Computed values

crystal  case  method  remark  log10 of the uptake rate on W(110) over that on SiO2 (150 °C)  log10 of the uptake rate on W(110) over that on SiO2 (250 °C)  log10 of the uptake rate on W(110) over that on SiO2 (350 °C)
pair of bare W(110) and, as its reference, amorphous SiO2 with 4.1 OH/nm²  initial uptake of (cyclopentadienyl)tris(dimethylamido)hafnium after the inhibitor butanal (100 Pa; a layer with a one-molecule gap in each cell wherever it stays), P_prec = 10 Pa  transition-state theory on rev-vdW-DF2//r²SCAN+rVV10 (no better than guessing on published processes)  this method missed its lab check on sticking probabilities; first steps on ideal surfaces, not a film's selectivity; one patch of a glass that a learned potential made; the slab has a lower form; this approach missed its lab check on selectivity; uptake on W(110) may be too low  -6.9  -7.7  -8.1